Simulation summary

Formula & Symmetry & Theory & Remark & Result & expt. \\
\hline
MgCdGe$_{2}$Bi$_{4}$ & No. 82 & optB88-vdW & - & D(E) averaged from about 0.4 eV below to about 0.4 eV above E$_{F}$ 0.168 states/eV per atom & - \\
Au$_{2}$Ca$_{2}$BiSb & No. 115 & GGA-PBEsol & - & D(E) averaged from about 0.4 eV below to about 0.4 eV above E$_{F}$ 0.116 states/eV per atom; maximum phonon frequency at Γ (simulation cell) 201.5 cm-1; E$_{mix}$ (ref. AuCaBi and AuCaSb, both F$\bar{4}$3m) 2.469 meV atom⁻¹ & - \\
Ti$_{4}$CuAgAl$_{6}$ & No. 12 & r²SCAN & - & D(E) averaged from about 0.4 eV below to about 0.4 eV above E$_{F}$ 0.484 states/eV per atom; maximum phonon frequency at Γ (simulation cell) 369.9 cm-1; E$_{mix}$ (ref. Ti$_{2}$AgAl$_{3}$ and Ti$_{2}$CuAl$_{3}$, both Cmmm) 5.633 meV atom⁻¹ & - \\
TaTi$_{5}$C$_{4}$Si$_{2}$ & No. 156 & AM05 & - & D(E) averaged from about 0.4 eV below to about 0.4 eV above E$_{F}$ 0.308 states/eV per atom & - \\
Mg4NiRh & P2/m & DFT-LDA & - & D(E) averaged from about 0.4 eV below to about 0.4 eV above E$_{F}$ 0.395 states/eV per atom; E$_{mix}$ (ref. Mg$_{2}$Rh and Mg$_{2}$Ni, both I4/mmm) 1.340 meV atom⁻¹ & - \\
LaAgPt$_{2}$Al$_{2}$ & No. 66 & rSCAN & doubtful & D(E) averaged from about 0.4 eV below to about 0.4 eV above E$_{F}$ 0.511 states/eV per atom & - \\
MnN & I4/mmm & PBEsol+SOC & - & D(E) averaged from about 0.4 eV below to about 0.4 eV above E$_{F}$ 0.548 states/eV per atom; max. atomic spin moment m$_{s}$ 2.897 μB; maximum magnitude of the site-projected orbital moment 0.004 μB & MnN (θ, tetragonally distorted rocksalt, I4/mmm): ordered moment = 3.3 μB (for Mn, 298 K, neutron powder diffraction) \\
hafnium monosulfide (HfS) & No. 194 & DFT-LDA & - & D(E) averaged from about 0.4 eV below to about 0.4 eV above E$_{F}$ 0.346 states/eV per atom & - \\